{"formula": "Pb2TeCl2", "sg": "P-3m1, No. 164", "xc": "HSE06, on r2SCAN+rVV10's cells", "change in the HSE06 band gap for 1% of stretch in the plane [meV]": -118}